{"formula": "Ag", "case": "(001) film, about 10 Å thick, with Au for the outermost Ag", "xc": "RPBE", "workfunction [eV]": 4.77}
{"formula": "Au3Ti", "sg": "I4/mmm, #139", "case": "(100) slab, 6.4 Å thick film", "xc": "PET-OMat-S (machine-learned potential)", "specific surface energy [J m⁻²]": 1.27}